According to optB86b-vdW, Y4P3 (#166) has a formation energy per atom of -1.47 eV atom⁻¹.
According to r2SCAN+U, BaCaCrF7 (#14) has a formation energy per atom of -3.78 eV atom⁻¹.
At the r2SCAN level, La4MnOS6 (#186) shows a formation energy per atom of -2.47 eV atom⁻¹.
At the r2SCAN level, Ag5Au4Sn (P-1) shows a formation energy per atom of -0.05 eV atom⁻¹.